DFT results

Task: estimate the LDA+SOC result for a two-dimensional structure of HfZrSe6 (+1% equibiaxial in-plane strain) (remark: doubtful).
Answer: ionisation energy 5.37 eV

Task: estimate the DFT (LDA) result for a two-dimensional structure of BiSbTe3.
Answer: ionisation energy 5.30 eV

Q: What does DFT-r2SCAN give for a two-dimensional structure of Y2OSe2?
A: The ionisation energy is 4.81 eV.

Q: What does DFT-r2SCAN give for a sheet of WTe2?
A: The ionisation energy is 4.87 eV.

Task: estimate the DFT-PBEsol result for a two-dimensional structure of In3GaSe4 (remark: doubtful).
Answer: ionisation energy 5.90 eV

Task: estimate the DFT-r2SCAN result for a two-dimensional structure of PbPSe3.
Answer: ionisation energy 5.93 eV

Q: What does DFT-PBEsol give for a sheet of Sb2SeTe2 (-0.75% uniaxial strain along a shortest lattice vector) (remark: doubtful)?
A: The ionisation energy is 4.90 eV.

Task: estimate the DFT-HSE06 result for a two-dimensional structure of stannic selenide (SnSe2) (-1.5% equibiaxial in-plane strain).
Answer: ionisation energy 6.33 eV

Task: estimate the DFT-PBEsol result for a two-dimensional structure of BiAsSe2Te.
Answer: ionisation energy 5.52 eV

Q: What does DFT-PBE give for a two-dimensional structure of ZrSnS4 (+1% equibiaxial in-plane strain)?
A: The ionisation energy is 6.66 eV.

Q: What does DFT-PBE give for a two-dimensional structure of indium(II) sulfide (InS)?
A: The ionisation energy is 6.36 eV.

Task: estimate the HSE06@PBE result for a two-dimensional structure of AsP (+1.5% equibiaxial in-plane strain).
Answer: ionisation energy 4.99 eV

Q: What does DFT-PBEsol give for a two-dimensional structure of GeBi2S2Te2 (uniaxial strain of +3.2% in the sheet plane, transverse to the shortest primitive vector, no Poisson relaxation) (remark: doubtful)?
A: The ionisation energy is 5.64 eV.

Q: What does WC give for a two-dimensional structure of chromic bromide (CrBr3) (+1% equibiaxial in-plane strain)?
A: The ionisation energy is 6.42 eV.

Q: What does DFT-PBE give for a two-dimensional structure of MoWS4 (uniaxial strain of +4.5% in the sheet plane, transverse to the shortest primitive vector, no Poisson relaxation)?
A: The ionisation energy is 5.71 eV.

Task: estimate the DFT-HSE06 result for a two-dimensional structure of hafnium(IV) sulfide (HfS2).
Answer: ionisation energy 7.01 eV

Task: estimate the DFT-HSE06 result for a two-dimensional structure of WMoTe4 (+1.6% equibiaxial in-plane strain).
Answer: ionisation energy 5.18 eV

Task: estimate the DFT-HSE06 result for a two-dimensional structure of HfTiS4 (+3% equibiaxial in-plane strain).
Answer: ionisation energy 6.89 eV

Task: estimate the HSE06@PBE result for a two-dimensional structure of moly disulfide (MoS2).
Answer: ionisation energy 6.08 eV

Q: What does RPBE give for a sheet of MoSe2?
A: The ionisation energy is 5.23 eV.

Q: What does DFT-PBE give for a two-dimensional structure of GeSb2STe3 (uniaxial strain ε_yy = -1.5%, y in-plane and ⊥ shortest lattice vector) (remark: doubtful)?
A: The ionisation energy is 4.89 eV.

Q: What does DFT (LDA) give for a two-dimensional structure of CdNi2Br6 (uniaxial strain ε_yy = -1%, y in-plane and ⊥ shortest lattice vector)?
A: The ionisation energy is 5.99 eV.

Q: What does DFT-r2SCAN give for a sheet of HfZrS4 (+2.4% uniaxial strain along a shortest lattice vector)?
A: The ionisation energy is 6.77 eV.

Task: estimate the revPBE result for a sheet of MoSeTe (+1.5% uniaxial strain in its plane, at right angles to a shortest lattice vector, other dimensions held) (remark: doubtful).
Answer: ionisation energy 5.44 eV